First-principles data

Within r²SCAN+U, LaBiO3 (C2/m) is found to have a magnetic moment of 0.0 Bohr magnetons per atom. Within r²SCAN+rVV10, against HSE06's band edges, the point defect H$_\text{i}$ in NiW$_4$Mo$_3$S$_{14}$ (#146) is found to have a donor ionization energy of 0.68 eV, a depth of the deepest CTL from the closest band edge of 0.50 eV and a formation energy of interstitial H⁺ with the Fermi level at the valence band maximum of 1.46 eV. Within revTPSS, BaZr$_4$N$_6$ (#13) is found to have a computed smallest direct gap of 1.65 eV. K$_2$Nb$_6$P$_3$S$_6$ (#193) was studied in DFT (r2SCAN), where its magnetic moment equals 0.0 Bohr magnetons per atom.